First-principles data

SiO₂/Si(001) (model 3), Si dangling bond (backed by three Si, a model of the Pb1 centre) with added F near the interface, distance from interface 1 into the Si: 1.1 Å; r2SCAN (remark: one site in one model; shallow levels aren't counted; a lower structure may be missing); stable charge q for EV ≤ EF ≤ EC of Si: 0.00 e
a regular Si-Si bond near the interface of Si4O5N2 on Si(001), 0.1 Å into the amorphous Si4O5N2 from interface 2, at a site bonded to 1 N + 3 Si; HISS (remark: one site in one model; shallow levels aren't counted; a lower state of another sort isn't counted); stable charge q for EV ≤ EF ≤ EC of Si: 0.00 e
an O vacancy near the interface of HfO2 on Si(001), 5.3 Å into the amorphous HfO2 from interface 1, the upper (001) face of Si against HfO2, at a site bonded to 3 Hf; TASK (remark: one site in one model; shallow levels aren't counted; the defect moves or rebonds away from this site; a lower structure may be missing); stable charge q for EV ≤ EF ≤ EC of Si: 2 e
near-interfacial nitrogen vacancy in the Si₃N₄/Si(111) system, 3-coordinated site (all Si) in amorphous Si₃N₄, 2.9 Å away from interface 2; r2SCAN (remark: one site in one model; shallow levels aren't counted; includes a wider rearrangement of the stack); stable charge q for EV ≤ EF ≤ EC of Si: -1 e